Q: What does transition-state theory on HSE06-D3(BJ)//r²SCAN+rVV10 give for the reaction O-H* + HBpin → O-B(pin)* + H2 (HBpin = pinacolborane) on methylated a-SiO2 (SiOCH model) with 2.8 Si-CH3 and 1.4 OH per nm² (1.45 nm² cell, gas at 10 Pa) (remark: r2SCAN+rVV10 missed its lab check on sticking probabilities; one patch of a glass that a learned potential made; the slab may have a lower form)?
A: The log10 of the net rate per site in s⁻¹, ignoring competing reactions (150 °C) is -11.2, the log10 of the net rate per site in s⁻¹, ignoring competing reactions (250 °C) is -9.2, the log10 of the net rate per site in s⁻¹, ignoring competing reactions (350 °C) is -7.9 and the log10 of the net rate per site in s⁻¹, ignoring competing reactions (450 °C) is -6.9.